Calculated properties

At the PET-OMat-S (machine-learned potential) level, the (010) surface of Cd2ZnS2Te (Cm) (6.2 Å film) shows a surface energy σ of 0.26 J/m².

At the r2SCAN level, the (100) surface plane of Sn₂Zn₂Sr (No. 11) (4.7 Å film) shows a surface energy σ of 0.64 J/m².

According to HSE06, the (101) surface plane of Pb₂AlTi₅ (No. 140) (11.6 Å film) (remark: doubtful: it includes the strain energy of another functional's geometry) has a surface energy σ of 1.63 J/m².

At the PBEsol level, the (010) surface plane of AlGa₅P₄As₂ (No. 8) (5.8 Å film) shows a surface energy σ of 0.83 J/m².

According to PET-OMAD-S (machine-learned potential), the (110) surface plane of Au₅Ta (No. 123) (6.2 Å film) has a surface energy σ of 1.47 J/m².

According to optPBE-vdW, the (001) surface plane of GaCeO₃ (No. 62) (8.1 Å film) (remark: doubtful: it includes the strain energy of another functional's geometry) has a surface energy σ of 1.18 J/m².

At the PBEsol level, the (0001) surface plane of rhombohedral Ni₃Se₂ (4.7 Å film) shows a surface energy σ of 1.40 J/m².

According to r2SCAN, the (110) surface plane of Ga₂Zn₂Hf (No. 63) (7.6 Å film) has a surface energy σ of 1.54 J/m².

At the MACE-MPA-0 (machine-learned potential) level, the (11-20) surface of Ir3Co (R-3m) (4.0 Å film) shows a surface energy σ of 2.72 J/m².

At the r2SCAN+rVV10 level, the (110) surface plane of CoMoGe₄ (No. 26) (9.5 Å film) (remark: doubtful: it includes the strain energy of another functional's geometry) shows a surface energy σ of 1.46 J/m².

According to r2SCAN+D4, the (101̄0) surface plane of Al₂MgB₆ (No. 191) (18.2 Å film) (remark: doubtful: it includes the strain energy of another functional's geometry) has a surface energy σ of 3.04 J/m².

At the r2SCAN level, the (101̄1) surface plane of Al₂CuAg₂ (No. 166) (9.9 Å film) (remark: doubtful: the cells may differ in a second way, such as a distortion that only some of them made, so their differences needn't come from the stated change) shows a surface energy σ of 1.02 J/m².